DFT results

At the rev-vdW-DF2//r²SCAN+rVV10 level, the reaction O(surface) + 1/2 S2(g) → S(surface) + 1/2 O2(g) on initially bare anatase TiO2(101), after replacing 1.7 O per nm² by S (1.16 nm² cell) (remark: not checked against measurements) shows a mean reaction energy (from zero up to this coverage) of 1.88 eV.
According to rev-vdW-DF2//r²SCAN+rVV10, the reaction HF(g) → HF(surface, split or whole) on initially clean AlN(10-10) with 2.2 adsorbed HF molecules per nm² (0.93 nm² cell) (remark: not checked against measurements) has a mean reaction energy (from zero up to this coverage) of -3.65 eV and a mean reaction energy (from 1.1 per nm² up to this coverage) of -3.88 eV.
At the HSE06//r²SCAN+rVV10 level, the reaction OH(surface) + 1/2 F2(g) → F(surface) + 1/2 O2(g) + 1/2 H2(g) on Al2O3 (amorphous, OH-terminated, rearranged) with F substituted for OH at an areal density of 1.8 nm⁻² (1.11 nm² cell) (remark: not checked against measurements; one patch of a glass that a learned potential made) shows a mean reaction energy (from zero up to this coverage) of -0.82 eV.
According to RPBE//r²SCAN+rVV10, the reaction OH(surface) + HCl(g) → Cl(surface) + H2O(g) on hydroxylated wurtzite ZnO(0001), with 5.6 bridging OH per nm², after replacing 3.7 OH per nm² by Cl (1.08 nm² cell) (remark: not checked against measurements; the polar slab has an unscreened field) has a mean reaction energy (from zero up to this coverage) of -0.99 eV and a mean reaction energy (from 1.9 per nm² up to this coverage) of -0.91 eV.
According to r²SCAN+rVV10, the reaction O(g) → O(surface) on O-adsorbed Ge(100) (θ = 18.8 O/nm², clean starting surface: p(2×2), buckled dimers) (1.28 nm² cell) (remark: this method missed its lab check on metals; a rebuilt layer, which a real surface needn't reach) has a mean reaction energy (from zero up to this coverage) of -5.57 eV.
According to rev-vdW-DF2//r²SCAN+rVV10, the reaction HCl(g) → HCl(surface, split or whole) on HCl-adsorbed Si(100) (θ = 5.1 HCl/nm², clean starting surface: p(2×2), buckled dimers) (1.18 nm² cell) (remark: r2SCAN+rVV10 missed its lab check on metals; a rebuilt layer, which a real surface needn't reach) has a mean reaction energy (from zero up to this coverage) of -2.10 eV and a mean reaction energy (from 3.4 per nm² up to this coverage) of -0.83 eV.
At the rev-vdW-DF2//r²SCAN+rVV10 level, the reaction O(surface) + F2(g) → 2 F(surface) + 1/2 O2(g) on α-quartz SiO2(0001) after exchange of 7.0 O/nm² for F at a F:O ratio of 2:1, starting from the bare siloxane termination (1.44 nm² cell) (remark: not checked against measurements; a rebuilt layer, which a real surface needn't reach) shows a mean reaction energy (from zero up to this coverage) of -4.30 eV.
At the rev-vdW-DF2//r²SCAN+rVV10 level, the reaction N(g) → N(surface) on initially clean Ru(0001) after adsorption of 1.3 N atoms per nm² (0.76 nm² cell) (remark: r2SCAN+rVV10 missed its lab check) shows a mean reaction energy (from zero up to this coverage) of -6.42 eV.
At the r²SCAN+rVV10 level, the reaction HF(g) → F(surface) + 1/2 H2(g) on F adsorbed on clean TiN(100), coverage 16.8 nm⁻² (0.71 nm² cell) (remark: not checked against measurements; a rebuilt layer, which a real surface needn't reach; the slab may be too thin) shows a mean reaction energy (from zero up to this coverage) of -1.21 eV.
According to r²SCAN+rVV10, the reaction NH3(g) → N(surface) + 3/2 H2(g) on initially clean Al(110) after adsorption of 8.9 N atoms per nm² (0.90 nm² cell) (remark: this method missed its lab check; a rebuilt layer, which a real surface needn't reach) has a mean reaction energy (from zero up to this coverage) of -1.01 eV.
At the RPA@PBEsol//r²SCAN+rVV10 level, the reaction OH(surface) + HF(g) → F(surface) + H2O(g) on amorphous HfO2 with 6.7 × 10¹⁴ OH cm⁻² originally, after conversion of 5.0 × 10¹⁴ cm⁻² of them to F (1.20 nm² cell) (remark: not checked against measurements; a rebuilt layer, which a real surface needn't reach; one patch of a glass that a learned potential made) shows a mean reaction energy (from zero up to this coverage) of -0.42 eV.
According to RPA@PBEsol//r²SCAN+rVV10, the reaction HBr(g) → HBr(surface, split or whole) on initially bare monoclinic ZrO2(-111), after adsorbing 6.8 HBr per nm² (1.33 nm² cell) (remark: not checked against measurements; a rebuilt layer, which a real surface needn't reach) has a mean reaction energy (from zero up to this coverage) of -1.28 eV.